First-principles data

N dangling bond bonded to two Si, close to the interface of Si3N4 on polar Al0.25Ga0.75N faces, 2.4 Å into the amorphous Si3N4 from interface 2, the N face, (000-1), of Al0.25Ga0.75N against Si3N4, total charge 0, reaction: N-H + H′2 → N-H′ + HH′; r²SCAN+rVV10 (remark: one path at one site in one model; an end point may not be fully relaxed; the path dips below its end; not checked against measurements); final-state energy EFS measured from the neutral passivated site and gas-phase H2 at infinite separation 0.24 eV